Computed values

Within r²SCAN+rVV10, a Br atom (bonded to H, and to Si of the surface) of intact adsorbed HBr on bare β-Si3N4(10-10) (coverage 0.76 per nm²) (remark: at best metastable, as a reacted form is lower) is found to have a r(Br-H) of 1.44 Å, a bond length between adsorbate Br and surface Si of 2.63 Å and a height above the topmost non-hydrogen atom of the adsorbate-free surface of 2.7 Å.
Within RPBE ΔSCF on r²SCAN+rVV10 geometries, a C atom (bonded to H and 2 C, and to Ta of the surface; C-C 1.45 to 1.46 Å, C-surface Ta 2.36 Å; one of 2 alike) of intact adsorbed CoCp2 on bare cubic TaN(100), distorted (coverage 0.65 per nm²) (remark: its lab check passed, but had no case like this; the thin slab distorts; the surface is metastable, as it has a lower form; partly dissociated, with a bond stretched by over 18%; the slab is probably too thin, so it may be 0.4 eV off) is found to have a C 1s BE (vs. EF, one-point calibration to experiment) of 284.06 eV.
a single nickel adatom at a close-packed step of Nb(110) was studied in transition-state theory on RPBE with PBEsol's prefactor (remark: the same calculation in r2SCAN+rVV10 missed its lab check on barriers; the slab's magnetism may be an artefact; the prefactor is assumed, and may be tenfold off), where its step-edge exchange rate per path for adatom descent at 25 °C equals 62 s⁻¹, its step-edge exchange rate per path for adatom descent at 100 °C equals 7800 s⁻¹, its step-edge exchange rate per path for adatom descent at 250 °C equals 1.9e+06 s⁻¹ and its step-edge exchange rate per path for adatom descent at 400 °C equals 4.1e+07 s⁻¹.
Within r²SCAN with semicore states, an In atom (bonded to 6 O at 2.06 to 2.51 Å) in a-InGaZnO (In:Ga:Zn = 3:2:1) (pristine, quenched model 5) (remark: such values missed their lab check, which had only other elements; a learned potential made the glass) is found to have a C_Q(¹¹⁵In) of -235 MHz.
Hf₀.₅Zr₀.₅O₂:Al,Ta (6.25 and 6.25 cat%, respectively) in the monoclinic P21/c phase (εxx = εyy = 0% referred to the polar phase's (001) plane, this phase's own lowest-energy orientation, one SQS realization, Hf₁₄Zr₁₄Al₂Ta₂O₆₄) was studied in LDA (remark: not checked against measurements), where its ΔE relative to the polar Pca2_1 film equals -32.7 meV per formula unit.
An O atom (bonded to 3 Ga; 3.00 Å from the defect) at an O vacancy holding two H (charge +2; as one H on metal and a hydroxyl; the missing O was bonded to 3 Ga; nearest metals Ga at 1.8 Å, Ga at 2.1 Å, Ga at 2.1 Å, Ga at 3.1 Å and Ga at 3.6 Å) in a-InGaO (In:Ga = 1:5) was studied in LAK on r²SCAN geometries (remark: such values missed their lab check; a learned potential made the glass), where its electric quadrupole coupling constant C_Q of the O-17 nucleus equals 2.35 MHz.
A Ni-for-Al substitution (NiAl) in sapphire (Al₂O₃) (0 charge state, S = 1/2, symmetry close to C1) was studied in DD-PBE0 on HSE06 geometries, where its total net spin on aluminum atoms equals 0.00 electrons, its total net spin on nickel atoms equals 0.91 electrons and its total net spin on oxygen atoms equals 0.09 electrons.
Mn on the Al site at the coincidence interface between RuAl(110) and O-terminated α-quartz SiO₂(0001) (1 solute per 1.26 nm², 10:6 surface unit cell match, twist angle 0°, SiO₂ strain 1.1% and -1%) was studied in PBEsol (remark: the same calculation in r2SCAN missed its lab check; an idealized interface, with no sites tried inside the SiO2; the partner has distorted; the interface was relaxed in a higher electronic state; the conductor would break within itself first; the fracture surfaces are metastable; the bare oxygen-rich face may have a lower form), where its ΔW_sep per solute atom (Rice-Wang), solute on the RuAl fracture surface, negative for embrittlement equals -0.33 eV.